First-principles data

Q: What does transition-state theory on r2SCAN+rVV10 give for the etch step (*Si)(*SiH)SiF2 + HCl(g) → (*Si)SiClF2 + *SiH2 (HCl breaking the Si-Si chain bond; once the site has reacted with 1 HF) on Si(110) with a monolayer of H (one on each outermost Si atom) (1.25 nm² cell) (remark: this method missed its lab check on barriers)?
A: The log10 of the rate of crossing the barrier in s⁻¹ (from the gas at 1 Torr, per free site, 25 °C) is -14.3, the log10 of the rate of crossing the barrier in s⁻¹ (from the gas at 1 Torr, per free site, 250 °C) is -7.0, the log10 of the rate of crossing the barrier in s⁻¹ (from the gas at 1 Torr, per free site, 600 °C) is -2.9, the log10 of the rate constant of crossing the barrier in s⁻¹ (from the adsorbed state, 25 °C) is -8.1 and the log10 of the rate constant of crossing the barrier in s⁻¹ (from the adsorbed state, 250 °C) is 0.4.